Calculated properties

rhombohedral Sn₄Au₂Pd (R-3m, No. 166); r²SCAN; field gradient Vzz (Au): -7.73 ×10²¹ V/m²; field gradient's asymmetry (Au): 0.02
tetragonal Al₂ZnCu₄Fe (P4/mmm, No. 123); r2SCAN + SOC; orbital moments (spins along c, Fe): 0.036 μB; orbital moments (spins along a, Fe): 0.051 μB
monoclinic HgYCsI₆ (C2, No. 5); r2SCAN+rVV10; field gradient Vzz (Hg): -26.8 ×10²¹ V/m²; field gradient's asymmetry (Hg): 0.29; quadrupole coupling size (Hg): 251 MHz; highest NQR line (Hg): 127 MHz
rhombohedral Zn₂Au₂Mg₂Ca (R-3m, No. 166), 197Au Mössbauer spectrum; r²SCAN; quadrupole splitting (Au): 2.25 mm/s; field gradient Vzz (Au): 21.2 ×10²¹ V/m²; field gradient's asymmetry (Au): 0.00